DFT results

* Cd$_2$ZnS$_2$Te(11-20) surface (P3m1), thickness t = 8.3 Å: HSE03+SOC calculated lowest direct band-gap energy E$_{dir}$ 1.898 eV
* Na$_2$HOBr(010) surface (P2$_1$/m), thickness t = 3.7 Å: r2SCAN+D4 (remark: doubtful: this method may have relaxed the cell to another structure than the given one) calculated lowest direct band-gap energy E$_{dir}$ 4.259 eV
* Ga$_2$Al$_3$PAs$_4$(010) surface (Imm2), thickness t = 8.0 Å: r2SCAN calculated lowest direct band-gap energy E$_{dir}$ 1.879 eV
* NaN3 (R-3m), (10-10) surface, 7.4 Å film: HSE12s calculated lowest direct band-gap energy E$_{dir}$ 2.449 eV
* Sr$_2$HgAsSb(100) surface (Cmc2$_1$), thickness t = 6.9 Å: HSE06 calculated lowest direct band-gap energy E$_{dir}$ 1.447 eV
* CsAcTe$_2$(11-20) surface (R-3m), thickness t = 9.7 Å: PBEsol calculated lowest direct band-gap energy E$_{dir}$ 1.863 eV
* Cd$_3$S$_2$Te (P6$_3$mc): HSE06 calculated lowest direct band-gap energy E$_{dir}$ 0.821 eV
* AcFBrI (R3m), sheet, 2 layers: r2SCAN+D3(BJ)+SOC calculated lowest direct band-gap energy E$_{dir}$ 3.704 eV
* SrWO$_4$(010) surface (P2/c), thickness t = 5.8 Å: HISS calculated lowest direct band-gap energy E$_{dir}$ 7.075 eV
* Cs$_3$AgF$_4$(100) surface (Immm), thickness t = 6.0 Å: HISS calculated lowest direct band-gap energy E$_{dir}$ 3.325 eV
* Na$_2$LiPSe$_4$ (I-4): HISS calculated lowest direct band-gap energy E$_{dir}$ 2.796 eV
* ZrS$_2$Br$_2$ (P-1): HSE06+D3(BJ) calculated lowest direct band-gap energy E$_{dir}$ 2.333 eV, directionally averaged hole effective mass (harmonic mean) 1.574 mₑ
* ordered In$_{0.8}$Ga$_{0.2}$P (I-4): GW (G₀W₀@PBEsol) calculated lowest direct band-gap energy E$_{dir}$ 1.393 eV [lab value: In0.8Ga0.2P (alloy, F-43m): band gap 1.54 eV (single crystal, 300 K, direct, absorption)]
* Zn$_2$OS(110) surface (I-42d), thickness t = 5.2 Å: WC calculated lowest direct band-gap energy E$_{dir}$ 2.088 eV
* CsRbAuP(010) surface (Ama2), thickness t = 19.0 Å: HSE06 (remark: doubtful: the gap is so narrow that the bands may be crossed or inverted) calculated lowest direct band-gap energy E$_{dir}$ 0.112 eV
* InGa2As2Sb (I-4m2): HSE06 calculated lowest direct band-gap energy E$_{dir}$ 0.430 eV, directionally averaged hole effective mass (harmonic mean) 0.074 mₑ
* MgHgO2 (C2/c), (001) surface, 5.3 Å film: LDA calculated lowest direct band-gap energy E$_{dir}$ 2.528 eV
* HfSe3 (P21/m), sheet, 2 layers: LDA (VWN) calculated lowest direct band-gap energy E$_{dir}$ 0.496 eV
* LaVO4 (I41/a): HSE06 calculated lowest direct band-gap energy E$_{dir}$ 4.915 eV
* ScAlO$_3$, thin (010)-oriented layer, ~8 Å thick, indexed on the ordered crystal's axes, outermost Sc replaced by In: HSE06 calculated lowest direct band-gap energy E$_{dir}$ 3.152 eV
* SrGaAlSe4 (strontium gallium aluminum selenide) (P4/nbm, #125): r2SCAN calculated lowest direct band-gap energy E$_{dir}$ 2.597 eV
* TlInF$_3$(110) surface (C2/m), thickness t = 4.2 Å: HSE06 calculated lowest direct band-gap energy E$_{dir}$ 4.343 eV
* ordered WS$_{1.5}$Te$_{0.5}$ (C2/m), ultrathin sheet, 1-layer-thick film: HSE12s calculated lowest direct band-gap energy E$_{dir}$ 1.976 eV
* Nb$_2$Mo$_2$S$_3$Se$_5$ (Cm), ultrathin sheet, 1-layer-thick film: rVV10 (remark: doubtful: the gap is so narrow that the bands may be crossed or inverted) calculated lowest direct band-gap energy E$_{dir}$ 0.164 eV